{"formula": "bare Co(0001) versus amorphous SiO2 with 4.1 OH per nm²", "case": "initial uptake of bis(cyclopentadienyl)cobalt after the inhibitor acetylacetone (enol) (100 Pa; a full layer wherever it stays), precursor at 10 Pa", "xc": "transition-state theory on r2SCAN+rVV10 (no better than guessing on published processes)", "remark": "this method missed its lab check on sticking probabilities; first steps on ideal surfaces, not a film's selectivity; one patch of a glass that a learned potential made; the slab has a lower form; this approach missed its lab check on selectivity; uptake on Co(0001) may be too high", "log10(R_Co(0001)/R_SiO2) for uptake at 150 °C": -26.4, "log10(R_Co(0001)/R_SiO2) for uptake at 250 °C": -21.8, "log10(R_Co(0001)/R_SiO2) for uptake at 350 °C": -18.4}